Calculated properties

Nb2Pd4Pt (C2/m, monoclinic); DFT (r2SCAN); absorption of a small sphere in water (400 to 700 nm) 7.4 μm²/μm³; absorption of a small sphere in water (700 to 1350 nm) 3.6 μm²/μm³
Y6AuSb2 (P-62m, hexagonal); r²SCAN+rVV10; electrons per atom (filled shells, Sb 5p) 3.8; band centre from the Fermi level (filled shells, Sb 5p) -3.26 eV
Mg2Pd3Sn (Cmmm, orthorhombic), Sn-119 Moessbauer spectrometry; DFT (r2SCAN); isomer shift against CaSnO3 or SnO2 (Sn) 1.49 mm/s; quadrupole splitting (Sn) -0.67 mm/s; field gradient Vzz (Sn) 8.10 ×10²¹ V/m²; field gradient's asymmetry (Sn) 0.06
Sr2SnSbAs (P21/m, monoclinic); r²SCAN+rVV10; nearest neighbours (Sn–As) 2.71 Å; nearest neighbours (Sn–Sb) 2.89 Å; nearest neighbours (Sr–As) 3.01 Å